At the PBEsol ΔSCF on r2SCAN+rVV10 geometries level, a surface Mo atom (bonded to H and 10 Mo, and to Al of the adsorbate; level with the adsorbate-free surface's top heavy atom; one of 3 alike) beside intact adsorbed AlH3(NMe3) on bare Mo(110) (coverage 0.89 per nm²) (remark: its lab check passed, but had no case like this; at best metastable, as a reacted form is lower) shows a core-level Mo 3d5/2 binding energy (from the Fermi level, calibrated to one measured line) of 227.61 eV and a core-level Mo 3d5/2 binding-energy shift (relative to the substrate's own line) of -0.28 eV.